Calculated properties

crystal	symmetry	case	method	remark	result
φ-AgIn2	I4/mcm	r2SCAN structure	LAK + Boltzmann transport with a constant mean free path	the same calculation in r2SCAN missed its lab check; the mean Hall coefficient's sign depends on the scattering that is assumed	295 K ordinary Hall coeff. (low field, B along a, − for electrons, + for holes) 0.935 ×10⁻¹⁰ m³/C; low-field ordinary Hall coefficient R_H at 295 K for B ∥ c -0.261 ×10⁻¹⁰ m³/C; directional mean of the ordinary Hall coefficient for ω_cτ ≪ 1 at 295 K (R_H < 0 for electrons) 0.536 ×10⁻¹⁰ m³/C
tungsten diphosphide (WP₂)	Cmc2₁	r2SCAN cell and atomic positions, with b > c > a	HSE06 + Boltzmann transport with a constant mean free path	the same calculation in r2SCAN missed its lab check; a component's sign depends on the scattering that is assumed; so anisotropic that a polycrystal's value can lie far from the mean	295 K ordinary Hall coeff. (low field, B along a, − for electrons, + for holes) -7.51 ×10⁻¹⁰ m³/C; ordinary Hall coefficient for B ∥ b and ω_cτ ≪ 1 at 295 K (R_H < 0 for electrons) 5.89 ×10⁻¹⁰ m³/C; low-field ordinary Hall coefficient R_H at 295 K for B ∥ c -27.2 ×10⁻¹⁰ m³/C; directional mean of the ordinary Hall coefficient for ω_cτ ≪ 1 at 295 K (R_H < 0 for electrons) -9.62 ×10⁻¹⁰ m³/C